Calculated properties

| formula | symmetry | system | functional | result |
|---|---|---|---|---|
| tetragonal Ga₂La₃ | #139 | cell parameters taken from La₃Cd₂ | r²SCAN | DOS near EF (about ±0.2 eV) 1.183 states/eV per atom |
| orthorhombic AsGaInP | #17 | - | LDA | formation energy from the elements -0.26 eV atom⁻¹ |